amorphous InGaZnO4 of low density (4.75 g/cm³), In atom (bonded to 5 O; 3.87 Å from the defect) at interstitial H (charge +1; as a hydroxyl; nearest metals Zn at 2.4 Å, Ga at 2.5 Å, Zn at 2.7 Å, Zn at 3.3 Å and Zn at 3.3 Å) / DFT (r2SCAN) (remark: such values missed their lab check, which had only other elements; a learned potential made the glass; includes a lasting rearrangement of the glass) / ¹¹⁵In NQCC (C_Q) -201 MHz / EFG tensor asymmetry 0.88
amorphous indium gallium zinc oxide with an atomic ratio of In:Ga:Zn = 3:2:1, In atom (bonded to 5 O at 2.00 to 2.51 Å), pristine, quenched model 1 / DFT (r2SCAN) (remark: such values missed their lab check, which had only other elements; a learned potential made the glass) / ¹¹⁵In NQCC (C_Q) -341 MHz / EFG tensor asymmetry 0.62
amorphous In-Ga-Zn oxide (In:Ga:Zn = 1:2:1), In atom (bonded to 6 O; 2.91 Å from the defect) at interstitial H (charge +1; as a hydroxyl; nearest metals In at 2.7 Å, Ga at 2.9 Å, In at 2.9 Å, Ga at 3.2 Å and Ga at 3.3 Å) / DFT (r2SCAN) (remark: such values missed their lab check, which had only other elements; a learned potential made the glass; includes a lasting rearrangement of the glass) / ¹¹⁵In NQCC (C_Q) -150 MHz / EFG tensor asymmetry 0.59